Simulation summary

| compound | case | functional | remark | out-of-plane electric field in the film (negative if it opposes the polarization) [MV/cm] |
|---|---|---|---|---|
| shorted FeCAP made of (001)-oriented Pca21 Hf0.5Zr0.5O2 and Pt(110) electrodes | 8 cation planes in the ordered alloy film, lattice mismatch taken up by straining the fcc platinum, sharp-interface monodomain model, polarization relative to the cubic fluorite parent | TASK on r2SCAN+rVV10 geometries | not checked against measurements; the electrode is strained by up to 5.7%; an electrode reconstructed | 4.9 |
| shorted MIM capacitor with a wurtzite AlN(0001) dielectric and Pd(001) electrodes | idealized single-domain stack with sharp interfaces, film of 8 cation planes, its in-plane lattice imposed on cubic close-packed Pd | PBEsol on r2SCAN+rVV10 geometries | not checked against measurements | -2.6 |
| TiC/Hf0.5Zr0.5O2/TiC capacitor (polar Pca2_1 (001) film, (110) electrodes, short-circuited) | 8 cation planes thick, ordered alloy, rock-salt TiC strained to fit the film, single domain, polarization counted from cubic fluorite | r2SCAN+rVV10 | not checked against measurements; an electrode reconstructed; an interface reacted | -3.0 |
| shorted PbZr0.5Ti0.5O3-based FeCAP (P4mm phase, (001) orientation) with Ag(001) electrodes | 16 cation planes thick, ending in (Zr,Ti)O2 below and PbO above, ordered alloy, fcc Ag strained to fit the film, single domain, polarized away from the top interface | LDA on r2SCAN+rVV10 geometries | not checked against measurements; an interface reacted; a band edge may be pinned at the Fermi level | -3.9 |
| a shorted capacitor of tetragonal (P4mm) KNbO3 (001) between V(001) electrodes | 16 cation planes thick, ending in NbO2 below and KO above, bcc V strained to fit the film, abrupt single-domain model, polarized away from the top interface | LDA on r2SCAN+rVV10 geometries | not checked against measurements; the electrode is strained by up to 5.8%; sensitive to the k-mesh; carriers spilled into the film in r2SCAN+rVV10, so barriers and fields reflect a pinned band edge, not the interface | 0.5 |